PBEsol predicts that orthorhombic AlGa$_4$InP$_6$ [Pmm2] (under uniaxial strain of +2% in the [001] direction) has a directionally averaged hole effective mass (harmonic mean) of 0.236 m₀, a strain-induced change in total energy of 2.247 meV/atom and a uniaxial normal stress (compression negative) of 1.810 GPa.

PBEsol+D3 gives triclinic C$_8$H$_{14}$O$_4$ [P1] (under 0.5 GPa) (remark: doubtful) a directionally averaged hole effective mass (harmonic mean) of 4.000 m₀.

rev-vdW-DF2 gives trigonal ScGe$_2$SbTe$_5$ [P3m1] (under 1 GPa) a directionally averaged hole effective mass (harmonic mean) of 0.095 m₀.

PBEsol gives Rb2SnBr2I2 [I4/mmm] a directionally averaged hole effective mass (harmonic mean) of 0.131 m₀, a Hill shear modulus of 5.74 GPa, a Young's modulus (Voigt–Reuss–Hill average) of 15.25 GPa, a C11 of 38.61 GPa and a C12 of 4.63 GPa.

PBEsol+U predicts that Mg3ZnPb2S4Se2 [P1] (on the lattice of Mg3ZnCd2S4Se2) has a directionally averaged hole effective mass (harmonic mean) of 0.927 m₀.

LDA predicts that a sheet of BiOI (+0.75% biaxial strain in its plane) has a directionally averaged hole effective mass (harmonic mean) of 0.469 m₀, a strain-induced change in total energy of 1.056 meV/atom and an average in-plane stress (tensile positive) of 0.935 N/m.

PBEsol+D3(BJ) predicts that monoclinic Al$_2$Ga$_4$P$_3$As$_3$ [Pm] (+3.6% strain along [100], no Poisson relaxation) has a directionally averaged hole effective mass (harmonic mean) of 0.165 m₀.

GAM gives orthorhombic BSc$_3$N$_4$ [Imm2] a directionally averaged hole effective mass (harmonic mean) of 0.909 m₀.

mBJ gives RbAlSe2O8 [P-3m1] (at 12 GPa) (remark: doubtful) a directionally averaged hole effective mass (harmonic mean) of 3.056 m₀.

r2SCAN predicts that monoclinic AlScCdS$_2$Te$_2$ [C2] has a directionally averaged hole effective mass (harmonic mean) of 0.807 m₀.

TASK gives monoclinic CuLiRbAs [P2$_1$/m] ((001) biaxial strain, ε = +1%) (remark: doubtful) a directionally averaged hole effective mass (harmonic mean) of 0.354 m₀.

rev-vdW-DF2 predicts that monoclinic SnC$_2$O$_4$ [C2/c] ((001) biaxial strain, ε = -1.5%) (remark: doubtful) has a directionally averaged hole effective mass (harmonic mean) of 1.348 m₀.

r2SCAN gives orthorhombic PbBF$_5$ [Pmn2$_1$] a directionally averaged hole effective mass (harmonic mean) of 2.479 m₀ and a median optical transition energy of 9.919 eV.

LAK predicts that tetragonal WO$_3$ [P-42$_1$m] ((110) biaxial strain, ε = +0.5%) (remark: doubtful) has a directionally averaged hole effective mass (harmonic mean) of 1.680 m₀.

r2SCAN gives cubic TaKO$_3$ [Pm-3m] (+1% (110) biaxial strain, out-of-plane dimension fixed) (remark: doubtful) a directionally averaged hole effective mass (harmonic mean) of 1.496 m₀.

PBEsol gives 6H-SiC [P6$_3$mc] a directionally averaged hole effective mass (harmonic mean) of 0.623 m₀ and a median optical transition energy of 7.186 eV. Measurements on SiC (P63mc) find a hole mass of 1 m_e (6H).

LDA gives B-Ta2O5 [C2/c] a directionally averaged hole effective mass (harmonic mean) of 3.772 m₀.

LDA predicts that tetragonal SnZrBa$_2$O$_6$ [P4/mmm] has a directionally averaged hole effective mass (harmonic mean) of 1.222 m₀.

TASK gives monoclinic Al$_7$GaP$_2$As$_6$ [Pm] (+2% (100) biaxial strain, out-of-plane dimension fixed) a directionally averaged hole effective mass (harmonic mean) of 0.331 m₀.

PBEsol predicts that monoclinic Sb$_2$Ga$_2$S$_5$Se [C2] has a directionally averaged hole effective mass (harmonic mean) of 0.677 m₀, a Hill shear modulus of 14.38 GPa, a Young's modulus (Voigt–Reuss–Hill average) of 37.85 GPa, a Hill-averaged Poisson ratio of 0.316 and a polycrystalline longitudinal elastic wave velocity v$_l$ of 3.546 km/s.

LDA predicts that orthorhombic Pb$_3$CdSSe$_3$ [Imm2] (Imm2-type order, 50% pairs of dissimilar atoms) (remark: doubtful: the gap is so narrow that the bands may be inverted) has a directionally averaged hole effective mass (harmonic mean) of 0.128 m₀.

rVV10 gives triclinic C$_{17}$H$_{13}$F$_3$O$_5$S [P-1] (under 2 GPa) a directionally averaged hole effective mass (harmonic mean) of 1.715 m₀.

GLLB-SC gives alpha-GaAgO$_2$ [R-3m] ((0001) biaxial strain, ε = +2.25%) (remark: doubtful) a directionally averaged hole effective mass (harmonic mean) of 1.252 m₀.

vdW-DF-cx gives tetragonal Y$_2$O$_2$Te [I4/mmm] (+2% (110) biaxial strain, out-of-plane dimension fixed) a directionally averaged hole effective mass (harmonic mean) of 0.429 m₀, a strain-induced change in total energy of 8.539 meV/atom and a mean in-plane normal stress in the tension-positive convention of 3.714 GPa.

r2SCAN gives PbMg2Zn2SeTe4 [Cm] (on the lattice of HgMg2Zn2SeTe4) a directionally averaged hole effective mass (harmonic mean) of 0.396 m₀.

PBEsol gives cubic RuMg$_2$H$_6$ [Fm-3m] (+2% strain along [111], no Poisson relaxation) (remark: doubtful: two programs disagree under PBEsol) a directionally averaged hole effective mass (harmonic mean) of 8.623 m₀.

BLYP+D3(BJ) predicts that orthorhombic SeO$_2$Cl$_2$ [Fdd2] (under 8 GPa) (remark: doubtful: it relaxed to a cell whose proportions differ from the given one's by over 8%) has a directionally averaged hole effective mass (harmonic mean) of 1.611 m₀.

PBEsol gives tetragonal scheelite VBiO$_4$ a directionally averaged hole effective mass (harmonic mean) of 1.158 m₀.

r2SCAN gives rhombohedral Pb$_5$S$_2$Se$_2$Te [R3m] (remark: doubtful) a directionally averaged hole effective mass (harmonic mean) of 0.149 m₀.

TASK predicts that trigonal ZnLiNaO$_2$ [P3m1] (-3.6% strain along [0001], no Poisson relaxation) has a directionally averaged hole effective mass (harmonic mean) of 1.558 m₀.

r2SCAN predicts that CdSrGeSe4 [Ama2, #40] has a directionally averaged hole effective mass (harmonic mean) of 0.706 m₀.

r2SCAN predicts that In7GaP2As6 [Pmm2] has a directionally averaged hole effective mass (harmonic mean) of 0.066 m₀.